Simulation summary

r2SCAN run on La4NiSn8 (space group Pmm2, no. 25), (100) surface, La2NiSn4-terminated, with La2Sn4 beneath finished: E_vac − EF = 3.60 eV